Calculated properties

SnTiNb₂S₈ (space group C2) was studied in DFT (r2SCAN), where its electronic density of states near the Fermi level (within about 0.4 eV) equals 0.428 states/eV per atom.

AgCrTeF₂ (space group P2/m) was studied in vdW-DF2, where its electronic density of states near the Fermi level (within about 0.4 eV) equals 0.237 states/eV per atom, its spin polarization near EF equals 47.70 % and its maximum local spin moment equals 3.164 μ_B.

A lead substitutional on aluminum (next to 4 Al, 2 Mo and 6 Ti) in Ti₄MoAl₃ (space group Cm) (substitution level 1/15) was studied in r²SCAN+SOC, where its electronic density of states near the Fermi level (within about 0.4 eV) equals 0.769 states/eV per atom.

Within hybrid DFT (HSE06), a neutral vacant titanium site (site 3 of 3) in ordered Hf₀.₅Ti₂.₅N₂ (space group P1̄) (30-atom supercell) is found to have an electronic density of states near the Fermi level (within about 0.4 eV) of 0.367 states/eV per atom.

RhPt2ZnO6 (space group Cmmm) was studied in HSE12s (remark: doubtful: the cell isn't fully relaxed), where its electronic density of states near the Fermi level (within about 0.4 eV) equals 0.081 states/eV per atom, its spin polarization near EF equals -51.13 % and its maximum local spin moment equals 0.136 μ_B.

A neutral titanium-on-zinc antisite defect in TiRh₅Zn₂ (space group I4/mmm) (32-atom supercell) was studied in SOGGA, where its electronic density of states near the Fermi level (within about 0.4 eV) equals 0.674 states/eV per atom.

Within r²SCAN+SOC, a nickel substitutional on platinum in MgCu2-type CePt₂ (substitution level 1/16) is found to have an electronic density of states near the Fermi level (within about 0.4 eV) of 0.963 states/eV per atom, a total spin moment per cell of 7.829 μ_B, a maximum local spin moment of 0.966 μ_B and a maximum absolute local orbital moment of 0.192 μ_B.

CaCo2SiGe (space group I4mm) was studied in DFT-PBEsol, where its electronic density of states near the Fermi level (within about 0.4 eV) equals 0.521 states/eV per atom.

Within DFT-PBEsol, a neutral vacant cerium site in double perovskite Sr₂CeIrO₆ (40-atom supercell) (remark: doubtful) is found to have an electronic density of states near the Fermi level (within about 0.4 eV) of 0.356 states/eV per atom, a spin polarization near EF of -30.41 % and a total spin moment per cell of 3.994 μ_B.

A lithium substitutional on palladium in CaPdAgZn (space group R3m) (substitution level 1/8) was studied in hybrid DFT (HSE06), where its electronic density of states near the Fermi level (within about 0.4 eV) equals 0.353 states/eV per atom.

Within DFT-PBEsol, Ti₇WC₆N₂ (space group Pm) is found to have an electronic density of states near the Fermi level (within about 0.4 eV) of 0.308 states/eV per atom.

A silicon substitutional on tin in full-Heusler TiNi₂Sn (substitution level 1/8) was studied in DFT (LDA), where its electronic density of states near the Fermi level (within about 0.4 eV) equals 0.660 states/eV per atom.

A neutral platinum-on-silver antisite defect (next to 2 Ag and 10 Pt) in Pt₁₃Ag₃ (space group Amm2) (32-atom supercell) was studied in DFT (r2SCAN), where its electronic density of states near the Fermi level (within about 0.4 eV) equals 1.225 states/eV per atom.

ordered Al₀.₁₂₅In₀.₈₇₅ (space group P6̄m2) was studied in DFT (r2SCAN), where its electronic density of states near the Fermi level (within about 0.4 eV) equals 0.438 states/eV per atom and its ΔH_mix from the P63/mmc end members Al and In equals 72.21 meV/atom.

Within TM, a neutral copper-on-zirconium antisite defect in ZrNi₄Cu (space group F4̄3m) (24-atom supercell) is found to have an electronic density of states near the Fermi level (within about 0.4 eV) of 0.924 states/eV per atom.

Within DFT (LDA), YPd9In2 (space group P4/mmm) is found to have an electronic density of states near the Fermi level (within about 0.4 eV) of 0.708 states/eV per atom.